DFT results

According to RPBE-D3(0) on r2SCAN+rVV10 geometries, one Br atom interacting with a free-standing 1H-WS2 monolayer containing one V_S on its top face (remark: r2SCAN+rVV10 missed the one such barrier measured; bonds of the sheet break open; partly strain, at r2SCAN+rVV10's lattice constant) has an energy relative to an adatom on the pristine sheet (at the transition state for passing through) of 7.24 eV.
At the RPBE-D3(0) on r2SCAN+rVV10 geometries level, one carbon atom on free-standing single-layer hexagonal BN containing a single boron vacancy (remark: barely checked against measurements) shows an energy relative to an adatom on the pristine sheet (at its deepest site) of -12.02 eV.
According to RPBE on r2SCAN+rVV10 geometries, one gold atom on an unsupported 1T-phase ZrS2 monolayer with one sulfur vacancy on the upper side (remark: the same calculation in r2SCAN+rVV10 missed its lab check) has an energy relative to an adatom on the pristine sheet (at the transition state for passing through) of 0.63 eV.
At the rev-vdW-DF2 on r2SCAN+rVV10 geometries level, one Cl atom on free-standing graphene with a single C vacancy (remark: barely checked against measurements) shows an energy relative to an adatom on the pristine sheet (at its deepest site) of -2.23 eV.